{"compound": "gaseous PdCp2⁺", "system": "doublet, cation of: bis(cyclopentadienyl)palladium", "method": "ωB97X-D3(BJ)", "remark": "a structure keeps a stray imaginary mode", "shortest Pd–C bond length (central atom to ligand) [Å]": 2.211, "maximum centre-to-ligand Pd–C distance [Å]": 2.290, "∠Cp–Pd–Cp [°]": 180}